ordered Cs0.5Rb0.5LiZnS2 (C2) by r2SCAN -> mean distance from Rb to its 24 nearest neighbours 3.907 Å, mean distance from Cs to its 24 nearest neighbours 3.907 Å